DFT results

r2SCAN+rVV10 gives La₂CuRhO₆ (space group R3̄, #148) a mean atomic volume of 12.0 Å^3/atom.

PBE predicts that Na5Hg2 (space group C2/c) has a mean atomic volume of 30.9 Å^3/atom.

r2SCAN gives Rh₅Ga₂Ge (space group Pbam, #55) a mean atomic volume of 13.8 Å^3/atom.

PBE gives HfCuSn (space group P6₃mc, #186) a mean atomic volume of 18.7 Å^3/atom.